Simulation summary

Crystal  Symmetry  System  expt.  Functional  Remark  Result
carbon  #194  (11-20)-oriented surface, graphitic structure, 16.0 Å slab, relaxed in the 1×1 cell, cut between atomic planes 1.23 Å apart  C (graphite): work function 4.8 eV (catalyst support)  r2SCAN+rVV10  may depend on the slab's thickness; the clean faces are a reconstruction, which may need heat to form  work function 5.24 eV
GaN  P63mc  cleavage through a sheet of interstitial H in the (10-10) plane, wurtzite structure, 6.04 H per nm² or 1 per primitive cell of the plane, neutral cell, cut between atomic planes 1.84 Å apart, with Ga and N outermost on both sides  -  r2SCAN  not checked against measurements; the guests shear the closed cell, which makes the changes in the works too low  change in the relaxed work of separation per H atom (its segregation energy from the crystal to the new surface, negative if it embrittles) -2.95 eV; relative change in the relaxed work of separation (from the pure crystal's) -77.0 %; relaxed work of separation (both faces together) 0.851 J/m²